Experiment gives Si (phase not stated) at ambient pressure a smallest direct gap of 3.4 eV (4.2 K, at Γ point). With HSE06@PBE, we obtain for hexagonal diamond Si (P63/mmc) (at 4 GPa) a calculated smallest direct gap of 1.817 eV.